GGA-PBE predicts that an isolated sheet of LaOBiS2 (biaxial strain ε∥ = +1%) has an electron affinity χ of 4.39 eV.

GGA-PBEsol gives Ba2FeTeO6 (P4/mmm) (ordered, space group P4/mmm, 67% unlike pairs) a net spin moment of 0.42 μ_B/atom.

GGA-PBE predicts that cubic perovskite PbSnO3 (Pm-3m) has an electron band mass of 0.25 m₀.

GGA-PBE gives Ru5Pt (P-6m2) a B0 of 301 GPa.

GGA-PBE gives BaCaSn2O6 (P4/mmm) an enthalpy of formation of -2.12 eV per atom.

rSCAN gives Ti2HfCN2 (P3m1) (under uniaxial strain of +3% in the [0001] direction) a density of states within about 0.4 eV of the Fermi energy of 0.342 states/eV per atom.

LDA gives rutile SnO2 (P42/mnm) (+3% biaxial strain in the (001) plane, other dimensions held) an average nearest-neighbor distance ⟨dNN⟩ of 2.079 angstrom, a minimum first-shell distance around O of 2.079 angstrom and a longest O bond length in the first coordination shell of 2.117 angstrom.

rVV10 predicts that W3MoO8 (P-6m2) has a calculated density of 9.160 g/cm^3, an average nearest-neighbor distance ⟨dNN⟩ of 2.063 angstrom, a unit-cell parameter a of 2.856 angstrom, a unit-cell parameter c of 19.90 angstrom and a mean O-site bond distance (CN = 3) of 2.063 angstrom.

GGA-PBEsol gives CoO (R3m) (-3% biaxial strain parallel to (0001)) (remark: doubtful: the cell may not be fully relaxed) a minimum first-shell distance around Co of 1.856 angstrom and a longest Co bond length in the first coordination shell of 1.898 angstrom.

LDA (VWN) predicts that 1T-VTe2 (P-3m1) has a density of states within about 0.2 eV of the Fermi energy of 0.902 states/eV per atom, a mean Fermi velocity ⟨vF⟩ of 2.878 10⁵ m/s and a maximum atom-resolved spin moment of 0.001 Bohr magnetons.

GGA-PBE predicts that Y3Sc2Al3N8 (Cm) has a theoretical smallest direct gap of 0.901 eV.

MACE-MPA-0 (machine-learned potential) predicts that TiIr2NbO8 (Cmmm) has a softest optical mode frequency at q = 0 (negative if unstable) of -129.3 cm^-1.